First-principles data

| formula | system | method | remark | result |
|---|---|---|---|---|
| amorphous ternary oxide containing indium and zinc in a mole ratio of 1 to 3 | Zn atom (bonded to 4 O; 3.99 Å from the defect) at an O vacancy (charge +2; the missing O was bonded to 1 In and 3 Zn; nearest metals In at 2.1 Å, Zn at 2.3 Å, Zn at 2.7 Å, Zn at 3.1 Å and Zn at 3.2 Å) | DFT-r2SCAN | such values missed their lab check; a learned potential made the glass | ⁶⁷Zn NMR quadrupolar coupling parameter C_Q -18.1 MHz; quadrupole asymmetry parameter η 0.69 |
| low-density a-InGaZnO<sub>4</sub> model with ρ = 4.75 g·cm⁻³ | Zn atom (bonded to 4 O at 1.90 to 2.16 Å) (the lower in coupling of 2 such), sample 1, generated by quenching, no defect introduced | LAK on r2SCAN geometries | such values missed their lab check; a learned potential made the glass | ⁶⁷Zn NMR quadrupolar coupling parameter C_Q 26.9 MHz |
| amorphous indium gallium zinc oxide with an atomic ratio of In:Ga:Zn = 1:3:6 | Zn atom (bonded to 3 O and 1 H; to 4 O without the defect; 1.85 Å from the defect) at an O vacancy holding two H (charge +2; as one H on metal and a hydroxyl; the missing O was bonded to 1 In, 1 Ga and 2 Zn; nearest metals Ga at 1.9 Å, Zn at 2.0 Å, Zn at 2.2 Å, In at 3.1 Å and Ga at 3.5 Å) | LAK on r2SCAN geometries | such values missed their lab check; a learned potential made the glass | ⁶⁷Zn NMR quadrupolar coupling parameter C_Q -27.5 MHz |
| amorphous indium gallium zinc oxide with an atomic ratio of In:Ga:Zn = 1:1:4 | Zn atom (bonded to 4 O at 1.93 to 2.04 Å), sample 1, generated by quenching, no defect introduced | DFT-r2SCAN | such values missed their lab check; a learned potential made the glass | ⁶⁷Zn NMR quadrupolar coupling parameter C_Q 15.3 MHz; quadrupole asymmetry parameter η 0.67 |
| amorphous In-Ga-Zn oxide (In:Ga:Zn = 1:1:2) | Zn atom (bonded to 4 O; 2.58 Å from the defect) at an O vacancy (charge +2; the missing O was bonded to 2 Ga and 1 Zn; nearest metals Zn at 1.9 Å, Ga at 2.2 Å, Zn at 2.5 Å, Zn at 2.6 Å and Ga at 2.9 Å) | LAK on r2SCAN geometries | such values missed their lab check; a learned potential made the glass; includes a lasting rearrangement of the glass | ⁶⁷Zn NMR quadrupolar coupling parameter C_Q 24.6 MHz |